DFT results

## DyAl$_2$Ge$_2$ in P$\bar{3}$m1
r2SCAN, for the best-conducting or the mean polarisation results
remark: above a zero of ε1 at 1.40 eV that is too damped to count
lowest plasmon energy (best-conducting or mean polarization): 15.50 eV

## Sc3Ni2In3 in P-62m
r2SCAN results
r2SCAN electron-phonon resistivity at room temperature in the lowest-resistivity direction: 18.89 μΩ·cm
resistivity ratio of the least conductive to the most conductive direction at the r2SCAN level: 2.87
ρ$_{ph}$(77 K) from Ziman's formula with r2SCAN: 5.70 μΩ·cm
temperature coefficient of the phonon-limited resistivity at room temperature in r2SCAN: 0.357 % per K
τ$_{Drude}$ (300 K, r2SCAN): 9.3 fs
ħω_p (r²SCAN): 3.97 eV

## Ga$_3$BN$_4$ in Cm
r2SCANh results
calculated min. direct gap: 3.57 eV
bandgap calculated with spin–orbit coupling (SOC): 3.57 eV
crystal density: 5.81 g/cc
decomposition energy ΔE$_d$ (compound minus competing phases): 275 meV atom⁻¹

## Ag3TeSe4 in Cmmm
PBEsol results
formation energy from the elements: -0.04 eV atom⁻¹

## Pd$_2$S$_3$ in Pmmn
r2SCAN results
ε$_∞$ (r2SCAN): 9.83

## Sc$_3$CuAl$_3$Si$_2$ in P$\bar{6}$2m
r2SCAN results
volume: 16.7 Å³ per atom

## barium bismuthate in Pm$\bar{3}$m, (110) facet
PBEsol results
specific surface energy: 0.49 J/m^2

## Sr$_3$Sn$_4$ in Cmcm
r2SCAN results
elastic shear modulus: 20 GPa
E-modulus: 51 GPa

## beryllium telluride in F$\bar{4}$3m, temperature: 300
HSE06 results
largest principal value of the lattice thermal conductivity tensor at room temperature (HSE06, phonon BTE): 87.22 W/m·K
HSE06-BTE average κ$_{lat}$ at room temperature with no isotope scattering: 190.18 W/m·K
proportion of heat-carrying phonon scattering due to 4-phonon interactions at room temperature (Peierls-Boltzmann equation, HSE06 hybrid functional): 10.3 %
phonon mean free path at which the normalized cumulative κ$_L$ reaches 0.5 (BTE with HSE06, T = 300 K): 186.7 nm
phonon thermal conductivity along a at room temperature from the BTE with HSE06 force constants: 87.22 W/m·K
phononic thermal conductivity κ$_{ph}$ parallel to the crystallographic b axis at room temperature from the BTE at the HSE06 level: 87.22 W/m·K

## MoFe$_2$B$_4$ in Immm
r2SCAN results
crystal density: 7.12 g/cc
decomposition energy ΔE$_d$ (compound minus competing phases): 30 meV atom⁻¹
cohesive energy: 5.97 eV atom⁻¹
Fermi-level density of states: 0.31 per eV per atom

## Ta5Sb4 in I4/m
r2SCAN+rVV10, from the optical spectrum results
free-carrier plasma energy: 2.92 eV

## Zn$_2$AuF$_5$ in Cmcm, gap: own, wavelength: 589, thickness: 500
r2SCAN with independent particles and r2SCAN0's gap results
difference in optical absorption threshold between polarizations: 0.91 eV
absorption coefficient at 589 nm: 0.00 per μm
theoretical maximum solar cell efficiency for a film 500 nm thick: 2.1 %
electronic contribution to the relative permittivity at the independent-particle level: 2.64
reciprocal dispersive power: 40.2

## Zr$_2$Zn$_2$In in Cmmm
isotropic Eliashberg theory in r2SCAN results
isotropic Migdal–Eliashberg critical temperature: 0.0 K

## BaNb2O6 in Pmma
HSE06 results
formation energy from the elements: -2.92 eV atom⁻¹

## ε-indium sulfide
HSEsol results
ε$_∞$: 7.52
minimum optical phonon frequency at q = 0: 66 1/cm
maximum zone-center phonon frequency with LO-TO splitting: 353 1/cm
experiment: In2S3 (β, I41/amd): electronic permittivity = 6.5 (300 K, n-type)

## BaCu2S2 in Pnma
HSE06 results
formation energy from the elements: -1.14 eV atom⁻¹

## Ca$_3$Mg$_4$Sn$_4$ in Immm
Meep, on r2SCAN+rVV10 results
wire grid polarizer contrast ratio at 193 nm: 7.7 dB
transmission of the wire grid at 193 nm: 26 %

## SrSeO3 in P21/m
rev-vdW-DF2 results
magnetic moment: 0.00 μ_B/atom

## tetradymite (Bi$_2$Te$_2$S)
r2SCAN+rVV10 results
crystal density: 7.34 g/cc
decomposition energy ΔE$_d$ (compound minus competing phases): -11 meV atom⁻¹
cohesive energy: 2.98 eV atom⁻¹
experiment: density = 7.581 g/cm³ (tetradymite, natural mineral)

## CaCuGe in P-6m2
r2SCAN results
formation energy from the elements: -0.49 eV atom⁻¹

## Ca$_3$Ge$_2$O$_7$ in Cmc2$_1$
r2SCAN results
magnetic moment: 0.00 μ_B/atom

## NaCu(SO4)F in C2/c
r2SCAN, with a whole hole results
absorption cross-section at the first O K-edge peak with a full core hole: 1.547 Mb
position of the first O K-edge XANES peak (full core hole): 536.21 eV
first inflection point of the O K-edge with a full core hole: 534.3 eV
photon energy of the most intense O 1s NEXAFS resonance with a full core hole: 537.5 eV

## LaRhTeO$_6$ in P$\bar{3}$1c
Boltzmann equation in r2SCAN+rVV10 results
off-diagonal share of the lattice thermal conductivity at room temperature from r2SCAN Boltzmann transport: 4.33 %
κ$_L$,max/κ$_L$,min at room temperature (r2SCAN, BTE): 1.36
minimum over directions of the lattice thermal conductivity κ$_l$ at room temperature from r2SCAN Boltzmann transport: 6.09 W/m·K
mean relative phonon linewidth at room temperature (BTE, r2SCAN): 0.95 %
lattice thermal conductivity (κ$_{xx}$ + κ$_{yy}$ + κ$_{zz}$)/3 at room temperature (r2SCAN, BTE): 7.57 W/m·K

## Li$_2$SrZn$_2$Si$_2$ in R$\bar{3}$m
r2SCAN, from the optical spectrum results
free-carrier plasma energy: 2.21 eV

## Ca$_3$Ga$_2$Si$_2$ in Immm
Meep, on r2SCAN results
contrast of the reticle's dense line/space pattern: 92.9 %
mask's best-focus shift between two pitches: 11.1 nm

## Na$_3$AlP$_2$ in Ibam
AMSET without the carriers' screening of phonons (r2SCAN's bands fitted to HSE06's, with spin-orbit coupling) results
Fröhlich scattering fraction for holes in the impurity-free crystal at 600 K: 97 %
AMSET p-type PF_best/PF_worst at 600 K and the optimal doping for the best axis: 11.7
AMSET best-axis power factor S²σ at optimal hole doping at 600 K: 17.2 μW/(cm K²)
σ (p = 10¹⁹ cm⁻³, 600 K, AMSET): 3 S/cm
AMSET carrier mobility at a p-type doping level of 10¹⁹ cm⁻³ and T = 600 K: 2 cm²/(V s)

## sodium octahydrotriborate in Pmmn
HSE06 results
calculated band gap: 6.12 eV

## Ti$_4$GaC$_2$ in Cmcm
PBEsol results
bulk resistivity at room temperature: 29.7 μΩ·cm

## Tl$_6$WO$_{12}$ in R$\bar{3}$
r2SCAN results
crystal density: 10.26 g/cc
decomposition energy ΔE$_d$ (compound minus competing phases): -5 meV atom⁻¹
cohesive energy: 3.95 eV atom⁻¹

## ordered Hf$_{0.75}$Zr$_{0.25}$N in P6$_3$/mmc, (10$\bar{1}$0) facet
r2SCAN results
specific surface energy: 2.06 J/m^2

## Bi$_3$InSe$_6$ in R3m
phonons at Γ and the response to a field (r2SCAN+rVV10) results
static dielectric constant used in AMSET: 50.0
effective polar phonon energy: 20 meV

## Nb$_4$GaGeC$_2$ in P$\bar{6}$m2
r2SCAN results
volume: 14.4 Å³ per atom